DFT results

| formula | space group | case | method | remark | result |
|---|---|---|---|---|---|
| SnTiS2Se2 | - | two-dimensional structure | r²SCAN | doubtful | work function 6.08 eV |
| monoclinic ordered CuInS1.5Se0.5 | C2 | - | GGA-PBEsol | - | energy of formation -0.49 eV per atom |
| Bi3As5 | R3m | at 1 GPa | TPSS | doubtful | density of states within about 0.2 eV of the Fermi level 0.069 states/eV per atom |
| orthorhombic PbSiO4 | Cmmm | - | SCAN | - | volume 10.7 Å³ per atom |